| crystal | method | remark | result |
|---|---|---|---|
| Al0.4375Ga0.5625N/Al0.9375Ga0.0625N on AlN(0001) | HSE06 with spin–orbit coupling | this method failed a lab check: barrier for holes | VBO (Al0.4375Ga0.5625N relative to Al0.9375Ga0.0625N) 0.451 eV |
| GaPSb (Sb content 31.25%)/HgMgS (Hg content 12.5%) interface, strained to Ge (110) | HSE06 with spin–orbit coupling | - | VBO (GaP0.6875Sb0.3125 relative to Hg0.125Mg0.875S) 2.25 eV; calculated band gap Eg of GaP0.6875Sb0.3125 1.48 eV; calculated band gap Eg of Hg0.125Mg0.875S 3.42 eV |
| In0.3125Ga0.6875As0.375P0.625/GeSn (Sn content 12.5%) interface, strained to Ge (110) | HSE06 with spin–orbit coupling | - | VBO (In0.3125Ga0.6875As0.375P0.625 relative to Ge0.875Sn0.125) -1.05 eV; calculated band gap Eg of In0.3125Ga0.6875As0.375P0.625 1.60 eV; calculated band gap Eg of Ge0.875Sn0.125 0.266 eV |
| Ge/In0.0625Al0.9375P on In0.25Ga0.75P(110) | HSE06 with spin–orbit coupling | - | VBO (Ge relative to In0.0625Al0.9375P) 1.79 eV; calculated band gap Eg of Ge 0.561 eV; calculated band gap Eg of In0.0625Al0.9375P 2.19 eV |
| β-Ga2O3/β-Al0.75In0.25GaO3 on β-Al0.25Ga1.75O3(−201) | a dielectric-dependent hybrid with spin–orbit coupling | this method failed a lab check: barrier for holes | VBO (β-Ga2O3 relative to β-Al0.75In0.25GaO3) -0.0661 eV |
| β-(Al0.375Ga0.625)2O3/β-(Al0.75Ga0.25)2O3 interface, strained to β-(Al0.75Ga0.25)2O3 (−201) | a dielectric-dependent hybrid with spin–orbit coupling | this method failed a lab check: barrier for holes | VBO (β-(Al0.375Ga0.625)2O3 relative to β-(Al0.75Ga0.25)2O3) 0.248 eV |
| β-(Al0.125Ga0.875)2O3/β-AlIn0.5Ga0.5O3 interface, strained to β-Al1.25In0.5Ga0.25O3 (010) | a dielectric-dependent hybrid with spin–orbit coupling | this method failed a lab check: barrier for holes | VBO (β-(Al0.125Ga0.875)2O3 relative to β-AlIn0.5Ga0.5O3) 0.122 eV |
| LaAl0.75Lu0.25O3/NaNb0.75Sb0.25O3 interface, strained to SrTiO3 (001) | a dielectric-dependent hybrid with spin–orbit coupling | - | VBO (LaAl0.75Lu0.25O3 relative to NaNb0.75Sb0.25O3) 0.295 eV; calculated band gap Eg of LaAl0.75Lu0.25O3 6.04 eV; calculated band gap Eg of NaNb0.75Sb0.25O3 3.75 eV |